According to LAK on r2SCAN geometries, an O atom (bonded to 4 Zn; 2.65 Å from the defect) at an O vacancy holding one H (charge +1; as H on metal; the missing O was bonded to 2 Ga and 2 Zn; nearest metals Ga at 1.8 Å, Ga at 2.3 Å, Zn at 2.3 Å, Zn at 2.5 Å and Zn at 3.2 Å) in a-In–Ga–Zn–O with cation ratio In:Ga:Zn = 1:3:6 (remark: such values missed their lab check; a learned potential made the glass) has a C_Q(¹⁷O) of -2.39 MHz.
According to r2SCAN, an O atom (bonded to 1 In, 1 Ga and 1 Zn; 2.61 Å from the defect) at an O vacancy holding one H (charge -1; as H on metal; the missing O was bonded to 2 In and 1 Ga; nearest metals Ga at 1.9 Å, In at 2.0 Å, In at 2.2 Å, Zn at 3.3 Å and Zn at 3.4 Å) in amorphous InGaZnO4 of low density (4.75 g/cm³) (remark: such values missed their lab check; a learned potential made the glass; the structure isn't a minimum in HSE06; metals trap two of the electrons, and in HSE06 such forms are almost never as stable as charge +1) has a C_Q(¹⁷O) of 5.06 MHz and an EFG tensor asymmetry of 0.53.